compound	symmetry	system	measured	theory	remark	result
ZrO2 (zirconia)	C2/m	(010) slab, t_film = 7.4 Å	ZrO2 (monoclinic, P21/c): mean surface energy = 1.9 J/m² (surface enthalpy, derived from experimental data)	r2SCAN+D3(BJ)-ATM	-	surface formation energy 1.63 J/m2
ScRh3Si7	R-3c	As_Si (8-fold site), 1 out of 28	-	hybrid DFT (HSE06)	-	density of electronic states g(E) within roughly 0.4 eV on either side of the Fermi level 0.185 states/eV per atom
PdNiCu	I4mm	(110) surface, 9.4 Å film	-	hybrid DFT (HSE06)	-	calculated bandgap energy 0.00 eV
MoZnInF6	P312	Vac_F×, periodic cell with 27 atoms	-	DFT (r2SCAN)	-	calculated highest occupied to lowest unoccupied eigenvalue gap 1.340 eV
Mg2Zn4GeO8	I4/mmm	-	-	rigid-ion Morse (force field)	-	mean atomic volume 9.9 Å^3/atom
Co3Ni2	R-3m	-	-	GAM	-	density of electronic states g(E) within roughly 0.2 eV on either side of the Fermi level 1.135 states/eV per atom; degree of spin polarisation around E_F -76.26 %; largest single-site spin moment (m_max) 1.811 μB
TaNbW2C3	R3m	-	-	hybrid DFT (HSE06)	-	density of electronic states g(E) within roughly 0.4 eV on either side of the Fermi level 0.372 states/eV per atom
calcium titanate-type magnesium aluminate	-	-	-	hybrid DFT (HSE06)	-	calculated bandgap energy 7.04 eV
InGa2P2Sb	Cm	Vac_P× (next to 2 Ga and 2 In), 36-atom cell, μ_i = μ_i(pure element)	-	hybrid DFT (HSE06)	doubtful: it includes the strain energy of another functional's geometry	ΔE_f 3.19 eV
BaScIrO6	P312	-	-	DFT-PBEsol	-	mean atomic volume 15.3 Å^3/atom
ZrTaCo2Ni2	Imm2	-	-	PBEsol+SOC	doubtful: the average over energy may be far from the value at the Fermi level itself, and can even change the other way	density of electronic states g(E) within roughly 0.4 eV on either side of the Fermi level 1.199 states/eV per atom
Cd6Se5Te	P31m	(10-10) slab, t_film = 6.5 Å	-	N12	-	electron affinity 3.71 eV
CePdSb	P63/mmc	(11-20) slab, t_film = 9.1 Å	-	DFT (r2SCAN)	-	density of electronic states g(E) within roughly 0.2 eV on either side of the Fermi level 0.605 states/eV per atom; degree of spin polarisation around E_F 93.65 %; largest single-site spin moment (m_max) 1.032 μB
FeC6N6H8O2	C2/m	S_O, 1 out of 4	-	rVV10	-	cell spin magnetic moment 8 μB; largest single-site spin moment (m_max) 3.501 μB
PbTiO3 (lead titanate)	C2/c	P_O (site 2 of 3), 1 out of 24	-	hybrid DFT (HSE06)	-	calculated highest occupied to lowest unoccupied eigenvalue gap 1.430 eV; cell spin magnetic moment 1 μB; largest single-site spin moment (m_max) 0.447 μB
MgGa2GeN4	I-42m	S_N, 12.5% S doping	-	DFT (r2SCAN)	doubtful: the cells may differ in a second way, such as a distortion that only some of them made, so their differences needn't come from the stated change	average distance from the dopant site to its 4 nearest neighbors 2.334 Å
SrAg2Te2	I4/mmm	(100) slab, t_film = 4.2 Å	-	HISS	-	calculated bandgap energy 1.26 eV
Mg3Ir2PdIn3	-	(10-10) thin film, approximately 13 Å thick, indexed in the ordered unit cell, with Hg on the outermost In sites	-	SOGGA	-	WF 4.18 eV
Cd5ZnS5Se	Cm	-	-	DFT-PBEsol	-	G_VRH 18.59 GPa; Hill Young's modulus E_H 50.64 GPa; VRH Poisson's ratio 0.362
CrTi2ZrN4	P4/mmm	Vac_N× (next to 4 Ti and 2 Zr), periodic cell with 32 atoms	-	HSE12s	-	largest single-site spin moment (m_max) 2.970 μB
CrBO4	I-4	-	-	vdW-DF-cx	-	largest single-site spin moment (m_max) 0.900 μB
Ti4N	Cmmm	F_N, 1 out of 6	-	PET-MAD-S 1.6 (machine-learned potential)	-	ΔE_sub 0.13 eV
BaCuSi	P4/nmm	(100) slab, t_film = 6.2 Å	-	HSE12+SOC	-	calculated bandgap energy 0.00 eV
CaAl2Te4	P4/nbm	-	-	hybrid DFT (HSE06)	-	formation energy per atom -0.93 eV/atom